Computed values

compound & case & theory & remark & log10 of the equilibrium fractional coverage by the intact molecule, ignoring reactions (250 °C) \\
\hline
clean Mo(110) & dicarbonyl(methylcyclopentadienyl)(nitrosyl)molybdenum adsorbed on a full inhibitor layer of bis(dimethylamino)dimethylsilane (bound by SiMe2(NMe2)2 → SiC6H17N2* + ½ H2; 2.0 per nm²), 1.54 nm² periodic slab, gas held at 10 Pa & transition-state theory on r2SCAN+rVV10 & not checked against measurements; with estimated vibrations & -8.0 \\